Calculated properties

[PBEsol on r²SCAN+rVV10 geometries] substrate-free Hf0.5Zr0.5O2 film with a thickness of 6 cation layers, cut parallel to the (100) plane of the polar Pca21 crystal, polar axis c, Hf and Zr in alternate planes, 1×2 cell, bare, doped with 1 Ce for Hf per 51 Å² cell, dopants in the outermost cation layer at the face with the lower vacuum level before doping (remark: the same calculation in r2SCAN+rVV10 missed its lab check; the doped film is only metastable; includes a lasting rearrangement of the host): Ce segregation energy relative to the film centre, negative when favourable = -0.924 eV per Ce